Calculated properties

Within HSE06 hybrid DFT, a Mo interstitial in monoclinic HfO₂ (#14) (net spin 1 μB at charge -3 and 0 μB at charge -4) (remark: one charge is never the lowest (negative U); the host also self-traps holes; such values missed their lab check) is found to have an emission FWHM at 0 K for hole capture in charge state -4 of 0.40 eV.